{"formula": "Ca4BiTe2I", "sg": "I4/mmm, #139", "case": "(100)-oriented surface, film 15.8 angstroms in thickness", "xc": "DFT-HSE06", "avg. NN distance rNN [Å]": 3.135, "film thickness t from the outermost nuclear positions [Å]": 13.32, "closest atom–atom distance [Å]": 3.049}
{"formula": "Ag2CuSn", "sg": "Pmmn", "case": "(100) surface, 6.9 Å film", "xc": "DFT-r2SCAN", "avg. NN distance rNN [Å]": 2.827, "film thickness t from the outermost nuclear positions [Å]": 4.958, "closest atom–atom distance [Å]": 2.770}